| formula | system | method | remark | result |
|---|---|---|---|---|
| interstitial O in a stack of monoclinic HfO$_2$(010) sandwiched between TiN(001) electrodes | sheet concentration of 9.4×10¹³ cm⁻² in monoclinic-phase HfO$_2$, located 4.1 Å from the electrode's outer atomic plane at interface 1 | r2SCAN | one site in one model; includes another atom's leaving its site | electron transfer to the electrode from the defect (QTAIM/Bader), number of electrons -0.84; Bader charge of the O atom -1.23 e; distance from the O atom to its nearest bonded neighbour, Hf 1.92 angstrom |
| C_O in the TaN(001)/a-Al$_2$O$_3$/TaN(001) stack with 4.8 excess O per nm² | 2.1 Å from the outermost atomic plane of the electrode at interface 1, coordinated by 2 Al and 1 Ta, 8.0×10¹³ cm⁻² | r2SCAN | one site in one model | electron transfer to the electrode from the defect (QTAIM/Bader), number of electrons -0.27; distance from the C atom to its nearest bonded neighbour, Ta 1.82 angstrom; Bader charge of the C atom -1.83 e |
| O interstitial in an Pt(111)-electroded amorphous HfO$_2$ stack | interface 2, 9.3 Å from the electrode's outermost plane, within the amorphous HfO$_2$, 9.9×10¹³ per cm² | HSE06 | one site in one model; the defect moves or rebonds away from this site; includes another atom's leaving its site; run without spin | electron transfer to the electrode from the defect (QTAIM/Bader), number of electrons -0.91; distance from the O atom to its nearest bonded neighbour, Hf 2.04 angstrom; Bader charge of the O atom -1.38 e |
| an O vacancy in a stack of amorphous Al2O3 between Mo(110) electrodes | 1.1 Å from the electrode's outer plane at interface 1, at a site bonded to 1 Al + 3 Mo, 8.9×10¹³ per cm² | PBEsol | one site in one model | electron transfer to the electrode from the defect (QTAIM/Bader), number of electrons 1.00 |
| substitutional La at the Hf site in an amorphous HfO$_2$ stack between Ti$_3$AlC(001) electrodes | 2.7 Å from the outermost atomic plane of the electrode at interface 1, coordinated by 1 Al and 5 O, 7.2×10¹³ cm⁻² | r2SCAN | one site in one model | electron transfer to the electrode from the defect (QTAIM/Bader), number of electrons -0.14; distance from the La atom to its nearest bonded neighbour, O 2.28 angstrom; Bader charge of the La atom 2.00 e |
| C_O in orthorhombic Hf$_{0.5}$Zr$_{0.5}$O$_2$ between TiN(111) electrodes with 5.6 extra O per nm² | 1.4 Å from the outermost atomic plane of the electrode at interface 1, coordinated by 2 Hf and 3 Ti, 6.3×10¹³ cm⁻² | r2SCAN | one site in one model | electron transfer to the electrode from the defect (QTAIM/Bader), number of electrons -0.62; distance from the C atom to its nearest bonded neighbour, Ti 2.08 angstrom; Bader charge of the C atom -2.01 e |
| yttrium on zirconium's site in a stack of monoclinic ZrO$_2$(010) sandwiched between TiN(001) electrodes with 5.5 more oxygen atoms per nm² | distance 2.9 Å to the electrode's outermost atomic plane, interface 1, bonds to 7 O, 9.2×10¹³ cm⁻² | r2SCAN | one site in one model | electron transfer to the electrode from the defect (QTAIM/Bader), number of electrons -0.39; distance from the Y atom to its nearest bonded neighbour, O 2.14 angstrom; Bader charge of the Y atom 2.25 e |
| N on O's site in a stack of amorphous SiO2 between TaN(001) electrodes with 4.0 more O per nm² | 2.3 Å from the electrode's outer plane at interface 1, at a site bonded to 1 Si + 1 Ta, 8.0×10¹³ per cm² | LAK | one site in one model | electron transfer to the electrode from the defect (QTAIM/Bader), number of electrons -0.24; Bader charge of the N atom -1.73 e |
| O vacancy in a stack of amorphous Al$_2$O$_3$ sandwiched between W(110) electrodes, with an excess of 6.2 O per nm² | 3-fold Al-coordinated site in a-Al$_2$O$_3$, 7.5 Å from the electrode's outermost plane at interface 1, 8.8×10¹³ cm⁻² | HSE06 | one site in one model; unstable Bader basins | electron transfer to the electrode from the defect (QTAIM/Bader), number of electrons 0.97 |
| interstitial H in a stack of monoclinic HfO2(010) between Mo(110) electrodes with 5.6 more O per nm² | separation of 1.6 Å from the electrode's top atomic plane facing interface 1, areal concentration 9.4×10¹³ cm⁻² | LAK | one site in one model | electron transfer to the electrode from the defect (QTAIM/Bader), number of electrons -0.34; Bader charge of the H atom -0.54 e |
| substitutional C at the O site in an amorphous HfO$_2$ stack between TaN(001) electrodes | 2.1 Å from the outermost atomic plane of the electrode at interface 1, coordinated by 3 Hf and 1 Ta, 8.0×10¹³ cm⁻² | LAK | one site in one model | electron transfer to the electrode from the defect (QTAIM/Bader), number of electrons 0.02; Bader charge of the C atom -1.97 e |
| O vacancy in a stack of amorphous HfO$_2$ sandwiched between W(110) electrodes, with an excess of 6.2 O per nm² | 1.5 Å from the outermost atomic plane of the electrode at interface 1, coordinated by 1 Hf and 2 W, 8.8×10¹³ cm⁻² | LAK | one site in one model | electron transfer to the electrode from the defect (QTAIM/Bader), number of electrons 0.99 |
| Ti on Al's site in a stack of amorphous Al2O3 between TiN(001) electrodes with 5.2 more O per nm² | 2.2 Å from the electrode's outer plane at interface 1, at a site bonded to 1 N + 5 O, 8.6×10¹³ per cm² | HSE06 | one site in one model | electron transfer to the electrode from the defect (QTAIM/Bader), number of electrons 0.31; Bader charge of the Ti atom 2.37 e |
| oxygen vacancy defect in an amorphous Al$_2$O$_3$ capacitor with top and bottom Ru(0001) electrodes | 3-fold Al-coordinated site in a-Al$_2$O$_3$, 5.5 Å from the electrode's outermost plane at interface 2, 10.5×10¹³ cm⁻² | HSE06 | one site in one model; run without spin | electron transfer to the electrode from the defect (QTAIM/Bader), number of electrons 1.24; shortest distance between Al atoms across the vacancy 3.00 angstrom |
| substitutional La at the Si site in an amorphous SiO$_2$ stack between TiN(001) electrodes with 1.7 extra O/nm² | 2.9 Å from the outermost atomic plane of the electrode at interface 1, coordinated by 1 N and 3 O, 8.6×10¹³ cm⁻² | r2SCAN | one site in one model; the defect moves or rebonds away from this site | electron transfer to the electrode from the defect (QTAIM/Bader), number of electrons -0.72; distance from the La atom to its nearest bonded neighbour, O 2.2 angstrom; Bader charge of the La atom 2.14 e |
| interstitial H in the stack Ru(0001)/amorphous SiO$_2$/Ru(0001), with 1.1 additional O/nm² | interface 1, 6.2 Å from the electrode's outermost plane, within the amorphous SiO$_2$, 10.5×10¹³ per cm² | r2SCAN | one site in one model; the defect moves or rebonds away from this site | electron transfer to the electrode from the defect (QTAIM/Bader), number of electrons -0.61; Bader charge of the H atom -0.70 e; distance from the H atom to its nearest bonded neighbour, Si 1.46 angstrom |